Calculated properties

low-density amorphous InGaZnO4 (5.53 g/cm³), O atom (bonded to 2 Ga and 1 Zn; 2.42 Å from the defect) at an O vacancy (charge +2; the missing O was bonded to 2 Ga and 2 Zn; nearest metals Zn at 2.1 Å, Ga at 2.3 Å, Ga at 2.4 Å, Zn at 2.4 Å and Ga at 2.9 Å)
functional: LAK on r2SCAN geometries
remark: such values missed their lab check; a learned potential made the glass
C_Q(¹⁷O): 4.62 MHz